rev-vdW-DF2 gives the band of the antisymmetric N-C stretch of CH3 bonded to N (mixed with the rock of CH3 bonded to N; the lower in wavenumber of 2 such; one mode per cell) at the reacting site after the step O-Mo(NMe2)3* → O-MoH(NMe2)2* + MeN=CH2 (earlier: Mo(NMe2)4 binds at O-H and loses NMe2 as HNMe2) on α-cristobalite SiO2(101) surface with 4.9 single silanol groups per nm² (cell area 1.6 nm²) (remark: the product may have lower forms) an average bond length for the stretching mode of 1.467 Å.